Calculated properties

DFT-r2SCAN gives a (110)-oriented Pt3Ni surface in Pmmm (d_slab = 6.6 Å) a nearest-neighbor distance averaged over all atoms of 2.674 Å, an extent of the slab's atomic coordinates along the surface normal of 4.568 Å and a smallest interatomic separation of 2.655 Å.
DFT-HSE06 predicts that a (110)-oriented RbAlO2 surface in I-42d (d_slab = 15.8 Å) has a nearest-neighbor distance averaged over all atoms of 2.013 Å, an extent of the slab's atomic coordinates along the surface normal of 14.98 Å and a smallest interatomic separation of 1.661 Å.
DFT-r2SCAN predicts that a (101)-oriented Mg3Rh2Cu surface in P4/mmm (d_slab = 11.9 Å) has a nearest-neighbor distance averaged over all atoms of 2.606 Å, an extent of the slab's atomic coordinates along the surface normal of 10.76 Å and a smallest interatomic separation of 2.515 Å.
DFT-r2SCAN gives a (110)-oriented Ti4CuGa5 surface in P4/m (d_slab = 13.1 Å) a nearest-neighbor distance averaged over all atoms of 2.628 Å, an extent of the slab's atomic coordinates along the surface normal of 11.97 Å and a smallest interatomic separation of 2.435 Å.
DFT-r2SCAN predicts that a (100)-oriented BaAuSn surface in Imm2 (d_slab = 4.9 Å) has a nearest-neighbor distance averaged over all atoms of 2.922 Å, an extent of the slab's atomic coordinates along the surface normal of 3.082 Å and a smallest interatomic separation of 2.762 Å.
DFT-HSE06 gives a (100)-oriented MgAg2GeS4 surface in I-4 (d_slab = 11.3 Å) a nearest-neighbor distance averaged over all atoms of 2.297 Å, an extent of the slab's atomic coordinates along the surface normal of 11.79 Å and a smallest interatomic separation of 2.141 Å.
DFT-r2SCAN predicts that a (10-10)-oriented Sc6WSb2 surface in P-62m (d_slab = 19.6 Å) has a nearest-neighbor distance averaged over all atoms of 2.869 Å, an extent of the slab's atomic coordinates along the surface normal of 17.78 Å and a smallest interatomic separation of 2.733 Å.
DFT-PBEsol gives a (100)-oriented ordered AlP0.2Sb0.8 surface in I-4 (d_slab = 19.0 Å) a nearest-neighbor distance averaged over all atoms of 2.529 Å, an extent of the slab's atomic coordinates along the surface normal of 18.28 Å and a smallest interatomic separation of 2.380 Å.
DFT-r2SCAN gives the (100) surface of NbW2Mo4 in I4mm (7.9 Å film) a nearest-neighbor distance averaged over all atoms of 2.642 Å, an extent of the slab's atomic coordinates along the surface normal of 6.237 Å and a smallest interatomic separation of 2.547 Å.
DFT-r2SCAN predicts that the (11-20) surface of CoCuAl5 in R3m (5.6 Å film) has a nearest-neighbor distance averaged over all atoms of 2.481 Å, an extent of the slab's atomic coordinates along the surface normal of 4.307 Å and a smallest interatomic separation of 2.373 Å.
DFT-PBEsol predicts that a (010) thin film of BeZnS2 (around 7 Å thick, {110} surface in the parent cubic setting, substitutional Te on the outermost S sites) has a nearest-neighbor distance averaged over all atoms of 2.160 Å, a thickness between the outermost atoms of 6.905 Å and a substituent–host NN distance in the slab of 2.312 Å.
DFT-r2SCAN gives the (001) surface of Mn3P in Cmcm (5.2 Å film) (remark: not the ground state) a nearest-neighbor distance averaged over all atoms of 2.405 Å, an extent of the slab's atomic coordinates along the surface normal of 3.863 Å and a smallest interatomic separation of 2.337 Å.
DFT-r2SCAN gives the (11-20) surface of CoNiW2P4 in P-3m1 (8.2 Å film) a nearest-neighbor distance averaged over all atoms of 2.247 Å, an extent of the slab's atomic coordinates along the surface normal of 6.960 Å and a smallest interatomic separation of 2.105 Å.
DFT-r2SCAN gives a (100)-oriented Pd4CuIn surface in C2/m (d_slab = 12.5 Å) a nearest-neighbor distance averaged over all atoms of 2.707 Å, an extent of the slab's atomic coordinates along the surface normal of 11.07 Å and a smallest interatomic separation of 2.691 Å.
DFT-r2SCAN predicts that the (10-10) surface of Mg6PtAg2 in P-3m1 (12.2 Å film) has a nearest-neighbor distance averaged over all atoms of 2.721 Å, an extent of the slab's atomic coordinates along the surface normal of 11.59 Å and a smallest interatomic separation of 2.623 Å.
DFT-r2SCAN predicts that the (11-20) surface of PtNi3Cu2Al4 in P3m1 (8.0 Å film) has a nearest-neighbor distance averaged over all atoms of 2.389 Å, an extent of the slab's atomic coordinates along the surface normal of 6.181 Å and a smallest interatomic separation of 2.341 Å.
DFT-PBEsol gives a (10-10) film of Sc3Ga (about 11 Å thick, with Mg for the outermost Sc) a nearest-neighbor distance averaged over all atoms of 2.963 Å, a thickness between the outermost atoms of 9.153 Å and a substituent–host NN distance in the slab of 3.000 Å.
DFT-r2SCAN predicts that a (110)-oriented Pd5Sn surface in C2/m (d_slab = 10.8 Å) has a nearest-neighbor distance averaged over all atoms of 2.723 Å, an extent of the slab's atomic coordinates along the surface normal of 9.478 Å and a smallest interatomic separation of 2.670 Å.
DFT-PBEsol gives a (010)-oriented Cr2CoC surface in Pnma (d_slab = 9.7 Å) a nearest-neighbor distance averaged over all atoms of 1.965 Å, an extent of the slab's atomic coordinates along the surface normal of 8.618 Å and a smallest interatomic separation of 1.895 Å.
DFT-PBEsol predicts that a (010)-oriented Si5CGe4 surface in Cm (d_slab = 3.7 Å) has a nearest-neighbor distance averaged over all atoms of 2.135 Å, an extent of the slab's atomic coordinates along the surface normal of 2.994 Å and a smallest interatomic separation of 1.778 Å.
r2SCAN+rVV10 gives a two-dimensional structure of CoAlCl6 in C2 (number of layers: 3) a nearest-neighbor distance averaged over all atoms of 2.257 Å, a thickness between the outermost atoms of 14.07 Å and an average spacing between neighboring layers of 5.736 Å.
DFT-r2SCAN gives a sheet of In2SeS a nearest-neighbor distance averaged over all atoms of 2.561 Å, a thickness between the outermost atoms of 5.419 Å, a unit-cell edge length a of 3.958 Å, a cell parameter along the b axis of 6.848 Å, a mean bond length at the Se site for 3-fold coordination of 2.642 Å and a mean bond length at the S site for 3-fold coordination of 2.537 Å.
DFT-PBEsol predicts that the (100) surface of CoGa3 in P42/mnm (12.4 Å film) has a nearest-neighbor distance averaged over all atoms of 2.351 Å, an extent of the slab's atomic coordinates along the surface normal of 11.16 Å and a smallest interatomic separation of 2.289 Å.
DFT-r2SCAN predicts that the (001) surface of TiNbCN in C2/m (15.5 Å film) has a nearest-neighbor distance averaged over all atoms of 2.069 Å, an extent of the slab's atomic coordinates along the surface normal of 14.67 Å and a smallest interatomic separation of 1.903 Å.